Calculated properties

When Mg2C (cubic, Fm-3m) is measured, the bulk modulus is 87 GPa. At the r²SCAN level, Mg2C (P42/mnm) shows a bulk modulus of 86 GPa. According to the bands' velocities (r2SCAN, with PBEsol's spin-orbit correction), Hf$_{3}$ZrN$_{4}$ (P6$_{3}$/mmc) has a plasma energy in r2SCAN, with any correction for spin-orbit coupling of 3.94 eV. According to r²SCAN, BaAu$_{6}$O$_{4}$ (Fm$\bar{3}$m) has a formation energy of -0.45 eV per atom. At the strained cells' stresses (r2SCAN) level, La$_{3}$InPo$_{6}$ (Cmc2$_{1}$) (temperature: 900, bands: hse06, carriers: holes, doping: 19) shows a longitudinal modulus, as AMSET was given it of 53 GPa. According to GGA-PBEsol, NaAgZn$_{4}$Sc$_{2}$O$_{8}$ (R$\bar{3}$m) has a magnetic moment of 0.00 μB per atom. At the r²SCAN level, Ti$_{3}$Sn$_{7}$O$_{20}$ (Cmmm) shows a volume of 11.6 Å³ per atom. According to r²SCAN, the (110) CuZnS$_{2}$ surface (I$\bar{4}$2d) has a surface energy of 0.55 J/m². At the r2SCAN+rVV10 level, CuBe$_{4}$N$_{3}$ (R$\bar{3}$m) shows a volume of 7.7 Å³ per atom. According to HSE06, on the structure from r2SCAN, of the electrons alone, at long wavelengths, MnTi$_{2}$O$_{6}$ (Pnnm) has a refractive index of 2.591 and a birefringence of 0.249. According to r²SCAN, NaBa$_{4}$Sc$_{2}$B$_{8}$O$_{18}$ICl$_{2}$ (P4$_{2}$nm) has a largest longitudinal piezoelectric stress coefficient of 0.85 C/m², a largest longitudinal piezoelectric strain coefficient of 10.7 pC/N, a largest longitudinal piezoelectric voltage coefficient of 126.5 mV m/N, a largest piezoelectric shear coefficient of 11.1 pC/N, a hydrostatic piezoelectric coefficient of 5.3 pC/N and a largest coupling of a longitudinal thickness vibration of 9.1 %. According to r²SCAN, LiPt2Ag2 (P63/mmc) has a formation energy of -0.28 eV per atom. At the r²SCAN level, Li2Mg7H8Te4 (I-4) shows a volume of 19.9 Å³ per atom. At the r2SCAN, with independent particles level, PrRu2Si2 (No. 139) shows a film's extinction coefficient k at 193 nm of 1.76, a film's refractive index n at 193 nm of 2.25 and a thickness for an optical density of 3 at 193 nm of 59 nm. At the r²SCAN level, sodium bismuth disulfide (R$\bar{3}$m) shows a static dielectric constant of 50.0. At the r²SCAN level, LaTh2H6 (I4/mmm) shows a magnetic moment of 0.00 μB per atom. According to r²SCAN, Ti$_{7}$NbN$_{8}$ (Fm$\bar{3}$m) has a phonon-limited resistivity at 300 K along the best direction in r2SCAN of 27.23 μΩ cm, a ratio of the highest to the lowest resistivity by direction in r2SCAN of 1.00, a phonon-limited resistivity at 77 K by Ziman's formula in r2SCAN of 2.79 μΩ cm, a rise of the phonon-limited resistivity with temperature at 300 K in r2SCAN of 0.409 % per K, a Drude lifetime of the electrons at 300 K in r2SCAN of 3.7 fs and a plasma energy in r2SCAN of 6.99 eV. At the strained cells' stresses (r2SCAN+rVV10) level, GeAsTe (Pnna) (temperature: 600, bands: hse06, carriers: electrons, doping: 19) shows a longitudinal modulus, as AMSET was given it of 39 GPa. At the r2SCAN+rVV10 level, Nd$_{2}$BiO$_{2}$ (I4/mmm) shows a formation energy of -2.86 eV per atom. According to r2SCAN+rVV10, CuAuAl$_{2}$Te$_{4}$ (I$\bar{4}$2m) has a volume of 28.2 Å³ per atom. According to Boltzmann equation in r2SCAN+U, Fe2O(PO4) (C2/c) (remark: without scattering by spins) has a ratio of the lattice thermal conductivity in r2SCAN+U at 300 K in the best direction to that in the worst of 1.5, a lattice thermal conductivity in r2SCAN+U at 300 K in the worst direction of 3.37 W/(m K) and a mean lattice thermal conductivity at 300 K by the Boltzmann equation in r2SCAN+U of 4.28 W/(m K). At the r²SCAN level, BeMnO$_{3}$ (R$\bar{3}$c) shows a density of 4.52 g/cm³, an energy above competing phases of 135 meV/atom and a cohesive energy of 5.37 eV/atom. At the HSE level, YCuZnAs2 (No. 156) shows a volume of 19.7 Å³ per atom. According to r²SCAN, Po$_{2}$Te (P4/mmm) has a density of 8.47 g/cm³, an energy above competing phases of 59 meV/atom, a cohesive energy of 2.16 eV/atom and a states at Fermi level of 0.57 per eV per atom. According to r²SCAN, the (01$\bar{1}$5) Ga$_{9}$Al$_{3}$O$_{17}$ surface (R3m) has a surface energy of 1.24 J/m².